Calculated properties

Crystal & Symmetry & Theory & Atomic volume [A^3/atom] \\
\hline
rhombohedral Sr2PbAs2O8 & R-3m, no. 166 & DFT (r2SCAN) & 14 \\
monoclinic SnMnCe & C2/m, no. 12 & DFT (r2SCAN) & 21 \\